Simulation summary

formula & space group & system & functional & remark & result \\
\hline
(10$\bar{1}$0) surface of AlN with one NH$_2$ group bonded to each outermost aluminum and one hydrogen atom to each outermost nitrogen & - & band of the bend of NH bonded to three Al (the lower in wavenumber of 2 such; one mode per cell) at the reacting site after the step N-H* + MoO2Cl2 → N-MoO2Cl* + HCl, A$_{cell}$ = 0.9 nm² & DFT-PBEsol & not checked against measurements; the product may have lower forms & infrared intensity per cell for polarization perpendicular to the surface 21 km/mol \\
α-Al$_2$O$_3$ & R$\bar{3}$c, No. 167 & Os-for-Al substitution, total magnetization (μB): 2 for q = +1, 1 for q = 0 & HISS & such values missed their lab check & FWHM at 0 K of the luminescence from electron capture by a centre of charge +1 0.75 eV; emission linewidth at 0 K for hole capture by the 0 charge state 0.73 eV \\
Os on Pt(110) in pseudomorphic registry & - & 2 ML & r2SCAN+rVV10 & the program warned about an electronic state; the slab's magnetism may be an artefact & electron work function 4.71 eV; minimum interatomic distance between the first monolayer and substrate Pt 2.84 angstrom; net atomic charge from Bader analysis, per first-layer atom 0.16 e; absolute Hirshfeld spin moment per atom of the top layer 0.02 Bohr magnetons; d-band center of the topmost atomic layer (E$_F$ = 0) -1.66 eV \\
a-InGaZnO (In:Ga:Zn = 5:1:3) & - & O atom (of a hydroxyl; neighbours In at 2.24 Å (which has 6 O), In at 2.31 Å (5 O), In at 2.33 Å (6 O); H at 0.982 Å; 0.98 Å from the defect) at interstitial H (charge -1; as a hydroxyl; nearest metals In at 2.4 Å, In at 2.6 Å, In at 2.6 Å, Ga at 2.7 Å and In at 3.0 Å) & LAK on r2SCAN geometries & such values missed their lab check; a learned potential made the glass; the structure isn't a minimum in HSE06; it may ionize in a larger cell; metals trap two of the electrons, and in HSE06 such forms are almost never as stable as charge +1 & C_Q (e²qQ/h) of ¹⁷O -5.42 MHz; electric-field-gradient (EFG) asymmetry η 0.38 \\